Computed values

Crystal; Symmetry; Method; Heat of formation [eV per atom]; lab value
FeReF6; P-1; r2SCAN+U; -2.42; -
SnWO4; C2; r2SCAN meta-GGA; -1.93; SnWO4 (phase not stated): formation enthalpy -1163 kJ/mol (298 K)
titania; C2/m, #12; r2SCAN meta-GGA; -3.27; TiO2 (phase not stated): formation enthalpy -944.7 kJ/mol (from enthalpy of combustion of the metal)
Y2Pt6Cu11; R-3m; r2SCAN meta-GGA; -0.44; -
Pr2NiFeO6; P2_1/c, #14; r2SCAN+U; -2.59; -
TlPaF6; P4_2/m, #84; r2SCAN meta-GGA; -3.58; -